a free-standing (-111) film of 5 cation layers cut from monoclinic (P21/c) Hf0.5Zr0.5O2, Hf and Zr in alternate planes, with 4 HF taken up on each face per 44 Å² cell by r²SCAN+rVV10 (remark: not checked against measurements; sensitive to the arrangement of H; the k-mesh can miss a band edge) → depth of the valence band maximum below the higher of the two surface vacuum levels 6.86 eV, IE (lower-E_vac face) 6.76 eV, E_vac − E_CBM at the surface with the higher vacuum level 2.51 eV, lower-vacuum-level-side electron affinity 2.41 eV, computed band gap (counting any surface states) 4.35 eV
a free-standing (-111) film of 5 cation layers cut from monoclinic (P21/c) HfO2, at +1.5% biaxial strain, bare by r²SCAN+rVV10 (remark: not checked against measurements; the k-mesh can miss a band edge) → ionisation energy (mean of both faces) 6.78 eV, mean electron affinity of the two faces 2.52 eV, computed band gap (counting any surface states) 4.26 eV
unsupported 7-cation-layer ZrO₂ (100) slab cleaved from the tetragonal P42/nmc phase, orientation given in the axes of a 3.6 × 3.6 × 5.2 Å cell, both faces clean by one-shot HSE06 on r²SCAN+rVV10 orbitals and geometries (remark: not checked against measurements; the k-mesh can miss a band edge) → ionisation energy (mean of both faces) 6.44 eV, mean electron affinity of the two faces 1.44 eV, computed band gap (counting any surface states) 4.99 eV
unsupported (100) thin film of I41/amd anatase TiO₂ with a thickness of 8 metal-atom layers, under -2% biaxial strain, clean surfaces by one-shot HSE06 on r²SCAN+rVV10 orbitals and geometries (remark: not checked against measurements; the k-mesh can miss a band edge) → ionisation energy (mean of both faces) 8.07 eV